With r2SCAN shifted to the HSE06 gap, we obtain for monoclinic YAM a photon energy at which the direct absorption coefficient reaches 1 μm⁻¹ of 6.28 eV, a theoretical absorption onset relative to the band gap of 0.16 eV, a photon energy at which the direct absorption coefficient reaches 10 μm⁻¹ of 7.00 eV, an absorption coefficient at 589 nm from direct transitions of 0.00 per μm and a photovoltaic efficiency limit of a 0.5 μm film from direct optical transitions of 0.0 %.
With r2SCAN+rVV10 shifted to the HSE06 gap, we obtain for monoclinic O8 S2 Te1 [C2/m] a photon energy at which the direct absorption coefficient reaches 1 μm⁻¹ of 3.22 eV, a theoretical absorption onset relative to the band gap of 0.12 eV, a photon energy at which the direct absorption coefficient reaches 10 μm⁻¹ of 3.98 eV, an absorption coefficient at 589 nm from direct transitions of 0.00 per μm and a photovoltaic efficiency limit of a 0.5 μm film from direct optical transitions of 2.6 %.